At the transition-state theory on ωB97M-V//r²SCAN+rVV10 level, the reaction HfCl4 → HfCl3* + Cl* at a full inhibitor layer of 1,3-dimethylimidazol-2-ylidene (bound by IMe + H* → C5H9N2*; 0.8 per nm²) on amorphous HfO2 with 6.7 OH per nm² (1.19 nm² cell, gas at 10 Pa) (remark: not checked against measurements; from a constrained structure, not a true saddle; no saddle was found; one patch of a glass that a learned potential made; with estimated vibrations) shows a log10 of the forward rate per site in s⁻¹, ignoring the reverse reaction (250 °C) of 4.1. At the transition-state theory on rev-vdW-DF2//r²SCAN+rVV10 level, the reaction MoCl5 → MoCl4* + Cl* at a full inhibitor layer of phenylphosphonic acid (bound by PhPO3H2 → PC6H6O3* + ½ H2; 2.0 per nm²), less one molecule per cell, on clean Mo(110) (A = 1.54 nm², P = 10 Pa) (remark: not checked against measurements; its electronic state is in doubt; with estimated vibrations) shows a log10 of the forward rate per site in s⁻¹, ignoring the reverse reaction (400 °C) of 4.1. According to transition-state theory on rev-vdW-DF2//r²SCAN+rVV10, the reaction MoCl5 → MoCl4* + Cl* at a full inhibitor layer of aniline (bound by aniline → C6H6N* + ½ H2; 2.4 per nm²) on clean Ta(110) (A = 1.23 nm², P = 10 Pa) (remark: not checked against measurements; the adsorbed precursor is ionized, so this holds only at about one per cell; with estimated vibrations) has a log10 of the forward rate per site in s⁻¹, ignoring the reverse reaction (400 °C) of 4.1. According to transition-state theory on r²SCAN+rVV10, the reaction MoCl5 → MoCl4* + Cl* on clean c-TaN(100), distorted (A = 1.54 nm², P = 10 Pa) (remark: this method missed its lab check on sticking probabilities; a structure isn't fully relaxed; from a constrained structure, not a true saddle; includes a rearrangement of the surface; the ideal slab's distortion is peculiar to this cell; with estimated vibrations) has a log10 of the forward rate per site in s⁻¹, ignoring the reverse reaction (250 °C) of 3.7.